First-principles data

Task: estimate the r2SCAN result for cubic CaPaF<sub>6</sub> (Fm-3m).
Answer: calculated bandgap 1.96 eV